DFT results

ordered Hf0.5Zr0.5O2 (space group Pc), N-Ta pair (N_O–Ta_Hf), polar orthorhombic phase, Hf and Zr in alternate (001) planes, charge 0, on the O site with 2 Hf at 2.13 to 2.25 Å and 2 Zr at 2.13 to 2.26 Å, atom: Zr with 6 O at 2.05 to 2.28 Å and 1 N at 2.12 Å, 2.1 Å from the defect | HSE06 ΔSCF on r²SCAN geometries (remark: such values missed their lab check, which had only other elements) | Zr 3d XPS chemical shift relative to the defect-free host: -0.42 eV
a-Hf0.5Zr0.5O2-coated a-SiO2, Zr atom (bonded to 5 O at 1.88 to 2.31 Å; 4.2 Å from the defect's centre; 2.0 Å into the amorphous Hf0.5Zr0.5O2 from the interface) at an O vacancy (charge +2; 5.6 Å into the amorphous Hf0.5Zr0.5O2 from the interface) in a stack | PBEsol ΔSCF on HSE06 geometries (remark: atoms' shifts narrowly missed their lab check; one small model of the interface; includes a wider rearrangement of the stack) | Zr 3d chemical shift from the average binding energy in the bulk-like region of the amorphous Hf0.5Zr0.5O2 in the absence of the defect: 0.10 eV | initial-state part of ΔE_B(Zr 3d) w.r.t. the mean E_B of interior sites in amorphous Hf0.5Zr0.5O2 with the defect absent: -0.03 eV | final-state relaxation component of the zirconium 3d photoemission shift from the average line inside the amorphous Hf0.5Zr0.5O2 before the defect is introduced: 0.13 eV
cubic yttrium oxide, Si-Zr pair (Si_Y–Zr_Y), charge 0, on the Y site with 6 O at 2.25 to 2.33 Å, atom: Zr with 6 O at 2.04 to 2.25 Å, part of the defect | PBEsol ΔSCF on r²SCAN geometries (remark: such values missed their lab check, which had only other elements; less sure, as charge may have moved towards the hole) | Zr 3d core-level binding energy shift relative to substitutional Zr on the Y site in charge state +1: -0.57 eV
α-quartz SiO2 (space group P3221), Zr on Si's site next to interstitial Cu, charge +1, atom: Zr with 4 O at 1.91 to 2.00 Å, part of the defect | PBEsol ΔSCF on r²SCAN geometries (remark: such values missed their lab check, which had only other elements) | Zr 3d core-level binding energy shift relative to substitutional Zr on the Si site in charge state 0: 1.01 eV
monoclinic hafnium oxide (space group P21/c), F-Zr pair (F_O–Zr_Hf), charge -1, on the O site with 3 Hf at 2.04 to 2.14 Å, atom: Zr with 6 O at 2.10 to 2.30 Å and 1 F at 2.26 Å, part of the defect | HSE06 ΔSCF on r²SCAN geometries (remark: such values missed their lab check, which had only other elements) | Zr 3d core-level binding energy shift relative to substitutional Zr on the Hf site in charge state 0: -2.93 eV
a-ZrO2-coated a-Al2O3, Zr atom (bonded to 7 O at 2.21 to 2.67 Å and 1 Zr at 3.68 Å; 2.0 Å from the defect's centre; 2.4 Å into the amorphous ZrO2 from the interface) at an O vacancy (charge -2; 4.2 Å into the amorphous ZrO2 from the interface) in a stack | PBEsol ΔSCF on HSE06 geometries (remark: atoms' shifts narrowly missed their lab check; one small model of the interface) | Zr 3d chemical shift from the average binding energy in the bulk-like region of the amorphous ZrO2 in the absence of the defect: -1.72 eV | initial-state part of ΔE_B(Zr 3d) w.r.t. the mean E_B of interior sites in amorphous ZrO2 with the defect absent: -0.68 eV | final-state relaxation component of the zirconium 3d photoemission shift from the average line inside the amorphous ZrO2 before the defect is introduced: -1.04 eV